| formula | space group | method | remark | result |
|---|---|---|---|---|
| rhombohedral SrAg2Al intermetallic | R3m | DFT-PBEsol | - | directionally averaged resistivity–mean free path product 12.33 10⁻¹⁶ Ω m²; resistivity–mean free path product in the basal plane 9.051 10⁻¹⁶ Ω m²; ρλ along the c-axis 44.61 10⁻¹⁶ Ω m²; ν_VRH 0.356; longitudinal sound velocity v_l (polycrystalline) 3.396 km s⁻¹; S-wave velocity of the polycrystalline material 1.604 km s⁻¹ |
| CaTaN2 | R-3m | DFT-PBEsol | - | directionally averaged resistivity–mean free path product 11.26 10⁻¹⁶ Ω m²; resistivity–mean free path product in the basal plane 9.323 10⁻¹⁶ Ω m²; ρλ along the c-axis 19.29 10⁻¹⁶ Ω m²; ν_VRH 0.206; longitudinal sound velocity v_l (polycrystalline) 6.947 km s⁻¹; S-wave velocity of the polycrystalline material 4.226 km s⁻¹ |
| hexagonal lanthanum palladium telluride (LaPdTe) | P-6m2 | DFT-PBEsol | - | directionally averaged resistivity–mean free path product 16.19 10⁻¹⁶ Ω m²; resistivity–mean free path product in the basal plane 26.64 10⁻¹⁶ Ω m²; ρλ along the c-axis 9.070 10⁻¹⁶ Ω m²; ν_VRH 0.292; longitudinal sound velocity v_l (polycrystalline) 4.162 km s⁻¹; S-wave velocity of the polycrystalline material 2.257 km s⁻¹ |
| tetragonal VPdGa2 intermetallic | P4/mmm | DFT-PBEsol | - | directionally averaged resistivity–mean free path product 11.89 10⁻¹⁶ Ω m²; resistivity–mean free path product in the basal plane 13.82 10⁻¹⁶ Ω m²; ρλ along the c-axis 9.304 10⁻¹⁶ Ω m²; ν_VRH 0.351; longitudinal sound velocity v_l (polycrystalline) 5.202 km s⁻¹; S-wave velocity of the polycrystalline material 2.489 km s⁻¹ |
| YZrPSe | R3m | DFT-PBEsol | - | directionally averaged resistivity–mean free path product 41.19 10⁻¹⁶ Ω m²; resistivity–mean free path product in the basal plane 33.63 10⁻¹⁶ Ω m²; ρλ along the c-axis 74.76 10⁻¹⁶ Ω m²; ν_VRH 0.268; longitudinal sound velocity v_l (polycrystalline) 5.574 km s⁻¹; S-wave velocity of the polycrystalline material 3.138 km s⁻¹ |
| tetragonal zirconium zinc germanide (ZrZn2Ge) | P4/mmm | DFT-PBEsol | - | directionally averaged resistivity–mean free path product 12.61 10⁻¹⁶ Ω m²; resistivity–mean free path product in the basal plane 12.06 10⁻¹⁶ Ω m²; ρλ along the c-axis 13.85 10⁻¹⁶ Ω m²; ν_VRH 0.265; longitudinal sound velocity v_l (polycrystalline) 5.117 km s⁻¹; S-wave velocity of the polycrystalline material 2.895 km s⁻¹ |
| hexagonal MgZr3 intermetallic | P-6m2 | DFT-PBEsol | - | directionally averaged resistivity–mean free path product 14.78 10⁻¹⁶ Ω m²; resistivity–mean free path product in the basal plane 12.75 10⁻¹⁶ Ω m²; ρλ along the c-axis 21.66 10⁻¹⁶ Ω m²; ν_VRH 0.357; longitudinal sound velocity v_l (polycrystalline) 4.433 km s⁻¹; S-wave velocity of the polycrystalline material 2.089 km s⁻¹ |
| tetragonal Y2ZnGa intermetallic | P4/mmm | DFT-PBEsol | - | directionally averaged resistivity–mean free path product 19.11 10⁻¹⁶ Ω m²; resistivity–mean free path product in the basal plane 16.94 10⁻¹⁶ Ω m²; ρλ along the c-axis 25.69 10⁻¹⁶ Ω m²; ν_VRH 0.259; longitudinal sound velocity v_l (polycrystalline) 4.576 km s⁻¹; S-wave velocity of the polycrystalline material 2.611 km s⁻¹ |
| cubic ZrNiCu4 intermetallic | F-43m | DFT-PBEsol | - | directionally averaged resistivity–mean free path product 27.49 10⁻¹⁶ Ω m²; ν_VRH 0.325; longitudinal sound velocity v_l (polycrystalline) 5.447 km s⁻¹; S-wave velocity of the polycrystalline material 2.775 km s⁻¹; Debye characteristic temperature from elastic data 396.1 K |
| tetragonal Sc2CuAl intermetallic | P4/mmm | DFT-PBEsol | - | directionally averaged resistivity–mean free path product 13.86 10⁻¹⁶ Ω m²; resistivity–mean free path product in the basal plane 15.59 10⁻¹⁶ Ω m²; ρλ along the c-axis 11.34 10⁻¹⁶ Ω m²; ν_VRH 0.269; longitudinal sound velocity v_l (polycrystalline) 6.032 km s⁻¹; S-wave velocity of the polycrystalline material 3.392 km s⁻¹ |
| hexagonal Ru3Ni intermetallic | P-6m2 | DFT-PBEsol | - | directionally averaged resistivity–mean free path product 6.035 10⁻¹⁶ Ω m²; resistivity–mean free path product in the basal plane 5.334 10⁻¹⁶ Ω m²; ρλ along the c-axis 8.184 10⁻¹⁶ Ω m²; ν_VRH 0.276; longitudinal sound velocity v_l (polycrystalline) 6.659 km s⁻¹; S-wave velocity of the polycrystalline material 3.705 km s⁻¹ |
| tetragonal NiIn2 intermetallic | P4/mmm | DFT-PBEsol | - | directionally averaged resistivity–mean free path product 9.447 10⁻¹⁶ Ω m²; resistivity–mean free path product in the basal plane 9.921 10⁻¹⁶ Ω m²; ρλ along the c-axis 8.623 10⁻¹⁶ Ω m²; ν_VRH 0.305; longitudinal sound velocity v_l (polycrystalline) 4.230 km s⁻¹; S-wave velocity of the polycrystalline material 2.240 km s⁻¹ |
| tetragonal Ca2LaY intermetallic | P4mm | DFT-PBEsol | - | directionally averaged resistivity–mean free path product 20.35 10⁻¹⁶ Ω m²; resistivity–mean free path product in the basal plane 20.35 10⁻¹⁶ Ω m²; ρλ along the c-axis 20.35 10⁻¹⁶ Ω m²; ν_VRH 0.271; longitudinal sound velocity v_l (polycrystalline) 3.471 km s⁻¹; S-wave velocity of the polycrystalline material 1.946 km s⁻¹ |
| rhombohedral YLaSeTe | R3m | DFT-PBEsol | - | directionally averaged resistivity–mean free path product 26.31 10⁻¹⁶ Ω m²; resistivity–mean free path product in the basal plane 20.87 10⁻¹⁶ Ω m²; ν_VRH 0.312; longitudinal sound velocity v_l (polycrystalline) 4.139 km s⁻¹; S-wave velocity of the polycrystalline material 2.162 km s⁻¹; Debye characteristic temperature from elastic data 238.2 K |
| NiCuAl2 | P-6m2 | DFT-PBEsol | - | directionally averaged resistivity–mean free path product 10.18 10⁻¹⁶ Ω m²; resistivity–mean free path product in the basal plane 10.48 10⁻¹⁶ Ω m²; ρλ along the c-axis 9.634 10⁻¹⁶ Ω m²; ν_VRH 0.285; longitudinal sound velocity v_l (polycrystalline) 6.335 km s⁻¹; S-wave velocity of the polycrystalline material 3.476 km s⁻¹ |
| rhombohedral titanium gold carbide (Ti2AuC) | R3m | DFT-PBEsol | - | directionally averaged resistivity–mean free path product 11.48 10⁻¹⁶ Ω m²; resistivity–mean free path product in the basal plane 9.984 10⁻¹⁶ Ω m²; ρλ along the c-axis 16.38 10⁻¹⁶ Ω m²; ν_VRH 0.372; longitudinal sound velocity v_l (polycrystalline) 5.034 km s⁻¹; S-wave velocity of the polycrystalline material 2.275 km s⁻¹ |
| tetragonal ruthenium silicide (Ru2Si3) | I4/mmm | DFT-PBEsol | - | directionally averaged resistivity–mean free path product 10.29 10⁻¹⁶ Ω m²; resistivity–mean free path product in the basal plane 9.995 10⁻¹⁶ Ω m²; ρλ along the c-axis 10.94 10⁻¹⁶ Ω m² |
| AgCu2Ti | I-4m2 | DFT-PBEsol | - | directionally averaged resistivity–mean free path product 11.10 10⁻¹⁶ Ω m²; resistivity–mean free path product in the basal plane 9.176 10⁻¹⁶ Ω m²; ρλ along the c-axis 19.13 10⁻¹⁶ Ω m²; ν_VRH 0.367; longitudinal sound velocity v_l (polycrystalline) 4.922 km s⁻¹; S-wave velocity of the polycrystalline material 2.258 km s⁻¹ |
| tetragonal InTi2Mo intermetallic | P4/mmm | DFT-PBEsol | - | directionally averaged resistivity–mean free path product 13.01 10⁻¹⁶ Ω m²; resistivity–mean free path product in the basal plane 12.79 10⁻¹⁶ Ω m²; ρλ along the c-axis 13.47 10⁻¹⁶ Ω m²; ν_VRH 0.314; longitudinal sound velocity v_l (polycrystalline) 5.393 km s⁻¹; S-wave velocity of the polycrystalline material 2.809 km s⁻¹ |
| orthorhombic BaCa intermetallic | Cmmm | DFT-r2SCAN | doubtful | directionally averaged resistivity–mean free path product 28.01 10⁻¹⁶ Ω m² |
| MgTaRh2 | I4/mmm | DFT-PBEsol | - | directionally averaged resistivity–mean free path product 15.13 10⁻¹⁶ Ω m²; resistivity–mean free path product in the basal plane 63.77 10⁻¹⁶ Ω m²; ρλ along the c-axis 5.991 10⁻¹⁶ Ω m²; ν_VRH 0.329; longitudinal sound velocity v_l (polycrystalline) 5.231 km s⁻¹; S-wave velocity of the polycrystalline material 2.638 km s⁻¹ |
| tetragonal ScNi2Al intermetallic | P4/mmm | DFT-PBEsol | - | directionally averaged resistivity–mean free path product 8.310 10⁻¹⁶ Ω m²; resistivity–mean free path product in the basal plane 8.946 10⁻¹⁶ Ω m²; ρλ along the c-axis 7.274 10⁻¹⁶ Ω m²; ν_VRH 0.349; longitudinal sound velocity v_l (polycrystalline) 5.878 km s⁻¹; S-wave velocity of the polycrystalline material 2.827 km s⁻¹ |
| rhombohedral YNiCuZn intermetallic | R3m | DFT-PBEsol | - | directionally averaged resistivity–mean free path product 10.03 10⁻¹⁶ Ω m²; resistivity–mean free path product in the basal plane 8.215 10⁻¹⁶ Ω m²; ρλ along the c-axis 17.99 10⁻¹⁶ Ω m²; ν_VRH 0.315; longitudinal sound velocity v_l (polycrystalline) 4.575 km s⁻¹; S-wave velocity of the polycrystalline material 2.377 km s⁻¹ |
| MoRh2Cu | I4/mmm | DFT-PBEsol | - | directionally averaged resistivity–mean free path product 9.317 10⁻¹⁶ Ω m²; resistivity–mean free path product in the basal plane 10.33 10⁻¹⁶ Ω m²; ρλ along the c-axis 7.786 10⁻¹⁶ Ω m²; ν_VRH 0.320; longitudinal sound velocity v_l (polycrystalline) 6.082 km s⁻¹; S-wave velocity of the polycrystalline material 3.127 km s⁻¹ |